First-principles data

| Crystal | Space group | Case | experiment | Functional | Remark | me* [m_0] |
|---|---|---|---|---|---|---|
| orthorhombic antiperovskite Sr₃SiO | - | -1.2% biaxial strain in the (001) plane | - | r2SCAN | - | 0.17 |
| C₂₇H₂₂N₂O | P1̄ | at 1 GPa | - | LDA | - | 2.14 |
| platinum sulfide PtS₂ | P6₃mc | - | - | LDA | - | 0.26 |
| SnZrGe₂O₈ | P4̄2m | - | - | TASK | - | 0.31 |
| CS14 | R-3m | at 1 GPa | - | r2SCAN+D3(BJ) | - | 0.53 |
| dimorphite (As₄S₃) | - | - | - | SCAN | - | 1.09 |
| BiAs₃Se₆ | P2₁/m | +0.75% biaxial strain in the (001) plane | - | PBEsol | - | 0.14 |
| Ni₂SiO₄ spinel | - | +1% biaxial strain in the (001) plane | - | PBEsol | doubtful | 0.98 |
| C6H4ClNO | P21 | -2% biaxial strain in the (100) plane | - | rVV10 | doubtful | 2.58 |
| SiSn | I-4 | +1.6% biaxial strain in the (001) plane | - | LDA | - | 0.12 |
| Cs₂K₄I₅Br | Amm2 | +5.4% shear strain between [001] and [010] | - | PBEsol | - | 0.35 |
| R-Nb₂O₅ | - | -1.2% uniaxial strain along [001] | Nb2O5 (α): electron mass = 4 m_e (oxygen-deficient, n-type, Seebeck effect) | vdW-DF3-opt1 | - | 0.54 |
| Cs₂HfBr₅I | I4mm | -1% biaxial strain in the (110) plane | - | PBEsol | doubtful | 1.28 |
| C₇H₄BrNS | P2₁ | - | - | rVV10 | - | 2.25 |
| ordered Ga₀.₈Al₀.₂P₀.₆As₀.₄ | Imm2 | - | - | PBEsol | doubtful | 0.34 |
| BaHfSb₂O₈ | P3̄m1 | - | - | r2SCAN | - | 0.44 |
| mercury nitride HgN₃ | P2₁/c | at 1.5 GPa | - | r2SCAN+D3(BJ) | - | 1.35 |
| potassium hafnium oxide K₂Hf₂O₅ | C2/m | - | - | r2SCAN | - | 0.51 |
| ordered Cs₀.₅K₀.₅GeH₃ | Pm | - | - | vdW-DF3-opt2 | - | 0.75 |
| C10H2F4O2Se | P-1 | - | - | OFR2 | - | 1.09 |
| CuHSe | Ama2 | - | - | r2SCAN | - | 0.24 |
| FeN₃O₃Br | P6₃mc | - | - | r2SCAN+D3(BJ) | doubtful | 6.60 |
| CdI2-type HfS₂ | - | -2% uniaxial strain along [0001] | - | HSE12 | - | 0.59 |
| C₁₄H₁₆N₂Se₆ | P1̄ | at 4 GPa | - | LAK | - | 1.42 |